4H-carborundum (No. 186), nearest-neighbor Mg_Si–Cl_C pair, 4H polytype, charge +1, on the C site with 4 Si at 1.89 Å and the Si site with 4 C at 1.89 to 1.90 Å, atom: Mg with 3 C at 2.01 Å and 1 Cl at 2.33 Å, part of the defect by HSE06 ΔSCF on r²SCAN geometries (remark: such values missed their lab check, which had only other elements; the frozen core may make Mg's shifts 10 to 20% too large) => ΔE_B(Mg 2p) relative to Mg_Si (q = -2) 1.72 eV
initially bare hexagonal La2O3(0001) after adsorption of 3.3 HCl per nm², surface unit cell of 1.20 nm² by r²SCAN+rVV10 (remark: a rebuilt layer, which a real surface needn't reach) => ΔE_vac vs. the unmodified surface (referenced to the potential deep in the slab) 0.75 eV
amorphous-phase GeSe, reaction Ge-Ge + H2O → Ge-OH + H-Ge of one molecule with one Ge-Ge bond, reaction at one typical bond 2.5 Å long, with 2 Se and 2 Ge around the attacked germanium and 2 Se and 2 Ge around the outgoing one, whose remaining bonds lie 92°, 99° and 144° from the reacting bond by PBE0-D3(BJ) on r²SCAN+rVV10 geometries (remark: barely checked against measurements; a learned potential made the glass; probably about 0.2 eV too low, to judge by coupled cluster on molecules) => reaction barrier measured from the free molecule and the empty glass 1.69 eV, E_act with respect to the molecule's most favorable state next to the bond 2.22 eV
monoclinic zirconium(IV) oxide, O vacancy, O site with CN = 4, charge q = 0, n_def = 1×10²⁰ cm⁻³, T = 300 K, within the RTA by r²SCAN + T-matrix and Boltzmann transport (remark: this method missed its lab check; the host's anharmonic force constants fit less well than usual; a lower structure may have been missed; this charge state may not be the stable one) => vibrational frequency below which modes carry 50% of the phonon heat flux 2.9 THz, mean free path below which phonons carry 50% of the heat 26 nm
O vacancy with added H and F near the interface of orthorhombic Hf0.5Zr0.5O2(100) on amorphous SiO2, 0.7 Å from interface 1, on the orthorhombic Hf0.5Zr0.5O2 side by HSE06 (remark: one site in one model; this method missed its lab check) => A_iso(91Zr) of the atom with the highest spin population, q = +1 54.9 MHz
α-quartz silicon(IV) oxide, nearest-neighbor S_O–C_O pair, charge +1, spin 1/2, about C1 symmetry, nucleus: Si with 3 O at 1.60 to 1.64 Å and 1 C at 1.86 Å, 1.86 Å from the atom with the most spin by DD-PBE0 on HSE06 geometries => local spin population from Voronoi analysis 0.012 electrons
MoP (P-6m2), Hf migration by the vacancy mechanism, on Mo's site, paired with a vacancy of Mo by RPBE on r²SCAN geometries (remark: not checked against measurements; a structure wasn't relaxed in its final electronic state) => solute–vacancy binding enthalpy at 0 K (positive when the pair is bound) 0.04 eV
AlN(10-10) with one OH on each top Al and one H on each top N, recoil ejection of H from the surface, 6.419 eV primary knock-on atom H in the topmost position, 1 H–O bond to the slab, directed along the normal toward vacuum, 0.93 nm² cell, 0 K, one simulation by r²SCAN molecular dynamics => maximum restoring force on the H atom 5.68 eV/Å, vertical distance risen by H at the point of strongest force 0.71 Å, θ_exit (from the surface normal, as the H comes clear) 61 degrees, E_∥ of H as it clears the surface 0.54 eV, substrate kinetic energy as the hydrogen atom escapes from the surface 0.10 eV, maximum atomic displacement in the slab as the H atom clears the surface 0.35 Å
zincblende gallium monoarsenide (No. 216), nearest-neighbor N_As–Be_Ga pair, charge -1, C3v symmetry, local vibrational mode: the highest of 4, shared by the defect's N and Be by r2SCAN => harmonic wavenumber shift Δν for ¹⁵N-for-¹⁴N substitution at the defect's nitrogen atom -10.1 cm^-1
loss of H⁺ from [TeO(HO2)2(OH)3]⁻ to give [TeO2(HO2)2(OH)2]²⁻ in aqueous solution, ligand, in any protonation state: peroxide by ωB97M-V/C-PCM//B3LYP-D4 with no outer waters and a literature proton hydration energy (remark: the same calculation in ωB97M-V/SMD missed its lab check) => pKa (25 °C) 11.7
orthorhombic Si2N2O (disilicon dinitride oxide) (No. 36), Ni_Si, charge +1, spin 5/2, about C1 symmetry, nucleus: Si with 1 O at 1.61 Å and 3 N at 1.71 to 1.76 Å, 3.12 Å from the atom with the most spin by HSE06 (remark: the isotropic part lacks core polarization) => ²⁹Si principal hyperfine coupling constant (smallest in magnitude) 3.64 MHz, intermediate-magnitude principal value of the ²⁹Si hyperfine tensor 4.41 MHz, largest-magnitude principal component of A(²⁹Si) 4.86 MHz
wurtzite gallium mononitride (No. 186), Ag_i, charge +2, spin 1/2, about Cs symmetry, nucleus: N with 3 Ga at 1.90 to 2.01 Å and 1 Ag at 2.07 Å, with the most spin by DD-PBE0 on HSE06 geometries => ¹⁴N Fermi contact hyperfine constant 23.4 MHz, dipolar hyperfine coupling T of ¹⁴N (A∥ = A_iso + 2T) 28.7 MHz, quadrupolar coupling constant C_Q for nitrogen-14 3.85 MHz, local spin population from Voronoi analysis 0.589 electrons